| Compound | System | Functional | Remark | Result |
|---|---|---|---|---|
| porous OSG low-k dielectric (SiCOH) with Si:CH3 = 3:2 (represented by Si27C18O45H54) | reaction Si-CH3 + CH3OH → Si-OCH3 + CH4 of one molecule with one Si-CH3 bond, attack on Si bonded to 3 O and 1 C, cleaving one typical 1.84 Å bond to C that carries 3 H and 1 Si, at 109°, 111° and 112° to that bond | transition-state theory on r2SCAN+rVV10 | not checked against measurements; the glass is a bond-switching model; may be several orders of magnitude too high; no tunnelling or back reaction | log10 of the first-order rate constant in s⁻¹ at 25 °C for a molecule adjacent to the bond -23.6; log10 of the number of reactions per bond per second at 25 °C when equilibrated with the gas at 1 bar -23.7 |
| N2/Ru(0001) precovered with cod at a density of 1.3 nm⁻² | 1.59 nm² cell, cod: 1,5-cyclooctadiene | RPBE//rev-vdW-DF2 | the same calculation in rev-vdW-DF2 missed its lab check on clean surfaces | energy of adsorption (negative = exothermic) -0.32 eV |